r2SCAN predicts that Gd2MnIr4As3 (gadolinium manganese iridium arsenide) (#115) (remark: without LO-TO splitting) has a highest zone-center phonon of 309 cm-1.
MACE-MPA-0 (machine-learned potential) predicts that YV2Al4 intermetallic (#139) (remark: without LO-TO splitting) has a highest zone-center phonon of 325 cm-1.